Within LDA, tetragonal ZrPt$_{2}$Ni (space group P4/mmm) is found to have a cell volume per atom of 14.7 Å^3/atom.